W3Ag (Pm-3m), Cr substituting for W, 1 in 24 | optB88-vdW | DOS within ~0.4 eV of EF: 0.617 states/eV per atom
YRhPdIn (F-43m) | HSE06 | DOS within ~0.4 eV of EF: 0.529 states/eV per atom
Lu₂Sc₂CS₃ (Cmmm) | LDA (remark: doubtful: it includes the strain energy of another functional's geometry) | formation energy: -1.78 eV/atom
Sc₄TaPN₄ (Immm) | vdW-DF2 | DOS within ~0.4 eV of EF: 0.238 states/eV per atom | enthalpy of mixing ΔH_mix from the Immm end members Sc₄TaN₅ and Sc₄TaP₅: 167.1 meV/atom
In4As3Sb (Pmm2), neutral Li interstitial, 32-atom cell, from the pure elements | PBEsol (remark: doubtful: the k-mesh, or the interpolation on it, may be too coarse) | formation energy: -0.65 eV
MgLaSb2 (P4/nmm), neutral Sb vacancy (4-fold site), 32-atom cell, from the pure elements | PBEsol | formation energy: 2.66 eV
LaPdGa (P-6m2), gallium-site indium (In_{Ga}), 1-in-12 replacement | r2SCAN | energy of substitution: 0.33 eV
Hg₂SnGeAs₄ (I-4), mercury-site gallium (Ga_{Hg}) (site 1 of 2), 1-in-8 replacement | HSE06 | theoretical HOMO-LUMO gap: 0.000 eV
Mg₂Pd₄AuBi (R-3m), (11-20) facet, 11.3 Å thick | PBEsol | DOS within ~0.2 eV of EF: 0.472 states/eV per atom
PrSF (P4/nmm), (100) facet, 5.8 Å thick | HSE06 | CBM depth below vacuum: 3.27 eV
Pb₃SnSSe₃ (Pmm2), neutral native sulfur interstitial (Sᵢ), 32-atom supercell, elemental reference states | HSE06 | formation energy: 1.11 eV
MgV2Cl6 (C2/m), sheet, 2 layers | LDA (remark: not the ground state) | maximum local spin moment: 2.822 μB